{"compound": "H/Si(110) at a coverage of one H on every top-layer Si atom", "system": "etch step (*Si)(*SiH)2SiH + HF(g) → (*SiH)2SiHF + *SiH (HF breaking the Si-Si back bond), 1.25 nm² cell", "method": "r²SCAN+rVV10", "Si-F distance at the transition state (a bond that the reaction forms) [Å]": 1.99, "Si-H distance at the transition state (a bond that the reaction forms) [Å]": 1.96, "fluorine–hydrogen separation in the transition state for the bond that breaks [Å]": 1.03, "scissile Si–Si bond length in the transition-state geometry [Å]": 2.93, "lower bound on the imaginary frequency of the transition state [cm^-1]": 365}